Task: estimate the LDA result for Li₄V₄Os₄SnPb₃ [P-43m, no. 215] (remark: doubtful: it includes the strain energy of another functional's geometry).
Answer: E_mix (ref. LiVOsSn and LiVOsPb, both F-43m) -0.150 meV per atom